r2SCAN run on Ag5CuO8V2 in P1 (remark: no self-trapped carrier was found) finished: energy gain on self-trapping of an excess electron = 0.00 eV
r2SCAN run on (11-20)-oriented Co3Fe2Ga surface in P-3m1 finished: work function Φ = 4.77 eV
r2SCAN run on Ca6Nb16O32Rb in P2 finished: calculated band gap = 0.00 eV
a fit to the RPA's screening (on r2SCAN's bands) run on Zn2TiGeN4 in I-4 finished: inverse screening length = 1.42 Å⁻¹